DFT results

## Cd2ZnSSe2 (Imm2, No. 44)
r2SCAN meta-GGA results
lowest optical phonon at the zone centre (negative if imaginary): 42.64 cm⁻¹

## high-pressure clinoenstatite (magnesium metasilicate) (C2/c, No. 15), -2.25% biaxial strain in the (001) plane
r2SCAN meta-GGA results
lowest optical phonon at the zone centre (negative if imaginary): 171.2 cm⁻¹